[r2SCAN meta-GGA] Rb2Cu(CO3)2 (C2/m): theoretical band gap = 1.63 eV